Q: What does r2SCAN + harmonic transition-state theory give for a Ge dangling bond (backed by two O and one Ge) near the interface of GeO2 on Ge(001) (model 2) (1.1 Å into the amorphous GeO2 from interface 1, total charge 0, reaction: Ge-H + H2O → Ge-OH + H2) (remark: one path at one site in one model; an end point may not be fully relaxed; only H's modes are counted; no tunnelling; not checked against measurements)?
A: The hydrogen/deuterium rate ratio of the forward reaction at 125 °C is 5.0, the hydrogen/deuterium rate ratio of the forward reaction at 400 °C is 2.8, the deuterium kinetic isotope effect (k_H/k_D) for the backward reaction at 125 °C is 2.8 and the deuterium kinetic isotope effect (k_H/k_D) for the backward reaction at 400 °C is 2.3.